tetragonal CaN4SrTi2 [P4mm]
functional: DFT-PBEsol
elastic constant C13: 79.34 GPa
elastic constant C33: 207.5 GPa
elastic constant C44: 50.77 GPa
Poisson's ratio (Hill average): 0.376

tetragonal MgTiZr2 [P4/mmm]
functional: DFT-PBEsol
elastic constant C13: 59.86 GPa
elastic constant C33: 95.19 GPa
elastic constant C44: 52.72 GPa
Poisson's ratio (Hill average): 0.294
longitudinal speed of sound in a polycrystal: 5.024 km/s
transverse speed of sound in a polycrystal: 2.714 km/s

tetragonal MoNb2Zr [P4/mmm]
functional: hybrid DFT (HSE06)
elastic constant C13: 105.8 GPa
elastic constant C33: 230.1 GPa
elastic constant C44: 44.18 GPa
Poisson's ratio (Hill average): 0.344
longitudinal speed of sound in a polycrystal: 5.266 km/s
transverse speed of sound in a polycrystal: 2.565 km/s

Mg2SnSiAs4 [I-4]
functional: DFT-PBEsol
elastic constant C13: 47.03 GPa
elastic constant C33: 68.51 GPa
elastic constant C44: 34.70 GPa
Poisson's ratio (Hill average): 0.312
longitudinal speed of sound in a polycrystal: 4.670 km/s
transverse speed of sound in a polycrystal: 2.440 km/s

tetragonal ScZnZr2 [P4mm]
functional: DFT-PBEsol
elastic constant C13: 80.90 GPa
elastic constant C33: 108.1 GPa
elastic constant C44: 53.93 GPa
Drude plasma energy (mean over directions): 2.604 eV
Drude plasma energy (in the basal plane): 2.988 eV
Drude plasma energy (along c): 1.577 eV

hexagonal O6SiSrTe [P-6c2]
functional: DFT-PBEsol
elastic constant C13: 51.98 GPa
elastic constant C33: 144.3 GPa
elastic constant C44: 37.98 GPa
Poisson's ratio (Hill average): 0.291
longitudinal speed of sound in a polycrystal: 6.261 km/s
transverse speed of sound in a polycrystal: 3.399 km/s

Cs2AgIrCl6 [P-3m1]
functional: DFT-PBEsol
elastic constant C13: 1.95 GPa
elastic constant C33: 22.19 GPa
elastic constant C44: 1.52 GPa
Poisson's ratio (Hill average): 0.305
longitudinal speed of sound in a polycrystal: 1.926 km/s
transverse speed of sound in a polycrystal: 1.020 km/s

tetragonal IrNbTa2 [P4/mmm]
functional: DFT-PBEsol
elastic constant C13: 196.3 GPa
elastic constant C33: 338.1 GPa
elastic constant C44: 84.67 GPa
Poisson's ratio (Hill average): 0.336
longitudinal speed of sound in a polycrystal: 4.772 km/s
transverse speed of sound in a polycrystal: 2.372 km/s